Computed values

Within TASK, O interstitial (O_i) near the interface, o-Hf0.5Zr0.5O2(100) on a-SiO2 (1.3 Å past interface 1 into the amorphous SiO2, for q = 0 bound to 1 O + 1 Si, for q = -2 bound to 1 Hf + 1 Si) (remark: one site in one model; the same calculation in HSE06 missed its lab check) is found to have a transition level above valence band of orthorhombic Hf0.5Zr0.5O2 (0/-2) of 1.16 eV.

Within TASK, the oxygen vacancy with an added nitrogen atom near the interface of orthorhombic Hf0.5Zr0.5O2(100) deposited on amorphous Al2O3 (d_int = 0.7 Å (in a-Al2O3, from interface #1)) (remark: one site in one model; a metastable level in HSE06; the glass itself may hold the carrier; the defect moves or rebonds away from this site; includes a wider rearrangement of the stack; the same calculation in HSE06 missed its lab check) is found to have a transition level above valence band of orthorhombic Hf0.5Zr0.5O2 (+3/+2) of 0.97 eV.